Q: What does r2SCAN+rVV10 give for Ga2 P1 Sb1 (space group I-42d, no. 122)?
A: The atomic volume is 23.9 Å³/atom.

Q: What does HSE06 give for RaF2 (space group Fm-3m)?
A: The calculated Eg^dir is 8.08 eV.